| compound | symmetry | case | method | remark | result |
|---|---|---|---|---|---|
| Zn2Pd3Mg3 | R3m | - | r2SCAN+rVV10 | 50% if the elements aren't told apart | share of the equilibrium shape on its main form of face 29 % |
| SnTb5Te4 | I4/m | face: (0 0 1) | GGA-PBEsol | 97% if the elements aren't told apart | share of the equilibrium shape on its main form of face 63 % |
| Fe6VGe | R-3m | - | r²SCAN | 39% if the elements aren't told apart | share of the equilibrium shape on its main form of face 29.1 % |
| Ti3Tc2Zn | P-3m1 | - | r2SCAN+rVV10 | 43% if the elements aren't told apart | share of the equilibrium shape on its main form of face 26 % |
| AlCo4Fe | C2/m | - | r²SCAN | 76% if the elements aren't told apart | share of the equilibrium shape on its main form of face 27 % |
| Sc5Hf5Ge6 | Amm2 | - | r²SCAN | 38% if the elements aren't told apart | share of the equilibrium shape on its main form of face 26.2 % |
| MnCu2Se4 | Imma | - | r²SCAN | with most of the surface rearranged | share of the equilibrium shape on its main form of face 33 %; mean surface energy of the equilibrium shape 0.389 J/m²; formation energy of a 5 nm particle -0.300 eV per atom; sphericity of the equilibrium shape 0.91 |
| AuGeTe | Pmn21 | - | r²SCAN | - | share of the equilibrium shape on its main form of face 81 %; flatness of the equilibrium shape 7.412; elongation of the equilibrium shape 1.15; formation energy of a 5 nm particle 0.017 eV per atom |
| Sc5C2Cl9 | P-1 | - | r²SCAN | with most of the surface rearranged | share of the equilibrium shape on its main form of face 28 %; sphericity of the equilibrium shape 0.82 |
| La8P4Se3 | C2/m | - | r2SCAN+rVV10 | 99% if the elements aren't told apart | share of the equilibrium shape on its main form of face 33 % |